Simulation summary

NaAgCl6 (space group P-1), neutral point defect Li_i, 32-atom simulation cell by DFT-PBEsol -> calculated widest gap near the Fermi level 1.192 eV, calculated gap between filled and empty levels 0.000 eV
TlHfS2Cl(0 1 0) (space group P21/m), 12.8 Å thin film by DFT-PBEsol -> surface energy 0.44 J/m²
LaNi3Zn2, (110) film, ≈12-Å-thick layer with the outermost Ni substituted by Pt, indices in the ordered crystal's lattice basis by DFT-HSE06 -> calculated band gap 0.00 eV
YScGe2 (space group Pmc21), (010) surface, 11.1 Å film by DFT-HSE06 -> density of states within about 0.2 eV of the Fermi level 0.495 states/eV per atom
AuAsTe (space group C2/m), (001) surface, 6.6 Å film by r²SCAN+D3(BJ) -> electron affinity 4.38 eV
Pt4CuGa (space group C2/m) by DFT-r2SCAN -> shortest distance between two atoms 2.624 Å
HfPd8Al2 (space group Immm), (010) surface, 10.3 Å film by DFT-r2SCAN -> surface energy 1.93 J/m²
In8Al(1 0 0) (space group I4/mmm), 5.1 Å thin film by DFT-r2SCAN -> calculated band gap 0.00 eV